rubidium lithium hafnium fluoride RbLiHfF$_{6}$ (P312); r²SCANh; volume: 16.8 Å³/atom